Simulation summary

Ta(110) on WC-terminated W2C(110) (ζ-Fe2N structure) by r2SCAN+rVV10 => spacing 1.51 Å
Pt(111) on WC-terminated W2C(110) (ζ-Fe2N structure) by r2SCAN+rVV10 => spacing 1.56 Å
Pb(001) on Ta2O5(100) (B-type pentoxide structure) by r2SCAN+rVV10 => spacing 2.70 Å
NiAl(110) on YAlO3(010) (orthorhombic perovskite structure) by r2SCAN+rVV10 => spacing 1.80 Å
Pt(111) on Ti-terminated Ti2AlC(0001) (211 MAX structure) by r2SCAN+rVV10 => spacing 2.22 Å
Zn(0001) on Pd2Si(0001) (Fe2P structure) by r2SCAN+rVV10 => spacing 1.86 Å
Pd(111) on LiGaO2(010) (β-NaFeO2 structure) by r2SCAN+rVV10 => spacing 2.07 Å
Sn(100) on MgWO4(010) (wolframite structure) by r2SCAN+rVV10 => spacing 2.94 Å
TiAl(101) on MgO(110) (rock salt structure) by r2SCAN+rVV10 => spacing 2.15 Å
W(110) on BaWO4(001) (scheelite structure) by r2SCAN+rVV10 => spacing 1.43 Å
Ga(010) on LaScO3(100) (orthorhombic perovskite structure) by r2SCAN+rVV10 => spacing 1.77 Å
In(101) on Pd2Si(11−21) (Fe2P structure) by r2SCAN+rVV10 => spacing 2.03 Å
Rh(111) on ZnAl2O4(001) (spinel structure) by r2SCAN+rVV10 => spacing 2.28 Å
Mo(110) on LaAlO3(10−10) (rhombohedral perovskite structure) by r2SCAN+rVV10 => spacing 1.51 Å
Os(0001) on C(111) (diamond structure) by r2SCAN+rVV10 => spacing 2.01 Å
CuAu(101) on LiTaO3(10−10) (lithium niobate structure) by r2SCAN+rVV10 => spacing 1.84 Å
Zn(0001) on BP(110) (zinc blende structure) by r2SCAN+rVV10 => spacing 2.28 Å
Pd(001) on SnO2(110) (rutile structure) by r2SCAN+rVV10 => spacing 1.53 Å
Na(110) on BeAl2O4(100) (olivine structure) by r2SCAN+rVV10 => spacing 1.43 Å
Ir(001) on Si3N4(10−10) (α-silicon nitride structure) by r2SCAN+rVV10 => spacing 1.74 Å
Rh(001) on HfO2(110) (polar orthorhombic hafnia structure) by r2SCAN+rVV10 => spacing 2.01 Å
Nb(110) on BaF2(110) (fluorite structure) by r2SCAN+rVV10 => spacing 2.22 Å
Ir(001) on CaF2(111) (fluorite structure) by r2SCAN+rVV10 => spacing 2.34 Å
Cu(001) on ZnF2(110) (rutile structure) by r2SCAN+rVV10 => spacing 1.69 Å